A (10-10) slab of magnesium palladium fluoride MgPdF6 (R-3, No. 148) (5.8 Å film) was studied in PBEsol, where its vacuum work function equals 9.28 eV.
RhCo intermetallic (P4/mmm, No. 123) was studied in BEEF-vdW, where its bulk modulus equals 186 GPa.
Within PBEsol, the (110) Hg2SeTe surface (Pmn21, No. 31) (4.0 Å film) is found to have an ionization potential (IP) of 5.42 eV.
Y4Ni2SiGe3 (Cm, No. 8) was studied in HSE06, where its theoretical E_g equals 0.00 eV.
Within PET-MAD-S 1.6 (machine-learned potential), SrPb2Te2Se (Immm) is found to have a ΔE_f of -1.09 eV/atom.
Within r2SCAN, Mn substituting for Ti (site 1 of 4) in Ti8CN4 (P-4m2) (1 in 16) is found to have a lattice parameter along the a axis of 4.196 Å, a lattice parameter c of 8.585 Å, an average bond length at the dopant site (4 nearest neighbors) of 2.110 Å and a lattice volume change on a per-atom basis of -0.483 %.
Within PET-MAD-S 1.6 (machine-learned potential), CsRb2Ag3BiSb (R3m) is found to have a bulk modulus of 17 GPa.
Nb2W5 (R-3m) was studied in SevenNet-0 (machine-learned potential) (remark: without LO-TO splitting), where its maximum zone-center phonon frequency (no LO-TO splitting) equals 203 1/cm.
Within r2SCAN, Co substituting for Cu in ZrRh2Cu (Fm-3m) (1 in 8) (remark: doubtful: the run may have ended in a false, metastable or unconverged electronic or spin state) is found to have a lattice parameter along the a axis of 6.222 Å, an average bond length at the dopant site (8 nearest neighbors) of 2.649 Å and a lattice volume change on a per-atom basis of 0.261 %.
Substitutional cadmium on the antimony site (Cd_Sb) in hafnium antimonide Hf2Sb (I4/mmm, No. 139) (1 in 16) was studied in HSE06, where its density of electronic states g(E) within roughly 0.4 eV on either side of the Fermi level equals 0.552 states/eV per atom.
Within LDA, TaAg intermetallic (Pm-3m, No. 221) is found to have an alloy formation energy referenced to the Im-3m phases of tantalum and silver of 537.3 meV per atom.
Within PBEsol+D3(BJ), the (11-20) Al2BP2As surface (P3m1, No. 156) (7.4 Å film) is found to have an ionization potential (IP) of 5.25 eV.